Simulation summary

Calculations on TlYTe4 [P4/nbm] with HSE yield a lattice thermal conductivity along the a axis at 300 K from the Boltzmann transport equation with HSE06 of 0.76 W/mK, a lattice thermal conductivity along the b axis at 300 K from the Boltzmann transport equation with HSE06 of 0.76 W/mK, a lattice thermal cond. κ$_{latt}$ ∥ c (T = 300 K, HSE06, Boltzmann eq.) of 0.22 W/mK, a phonon mean free path at which the normalized cumulative κ$_L$ reaches 0.5 (BTE with HSE06, T = 300 K) of 5.8 nm, a mean phonon thermal conductivity κ$_{ph}$ at 300 K for isotopically pure material (Boltzmann transport, HSE06) of 0.59 W/mK and a 4ph share of the total scattering rate of heat-carrying phonons at 300 K (HSE06 phonon BTE) of 17.2 %.